At the r²SCAN+rVV10 level, RbGdTeS (R3m) shows a ⟨q_Bader⟩(Rb) of 0.78 e, a ⟨q_Bader⟩(Gd) of 1.85 e, a ⟨q_Bader⟩(Te) of -1.24 e and a ⟨q_Bader⟩(S) of -1.39 e.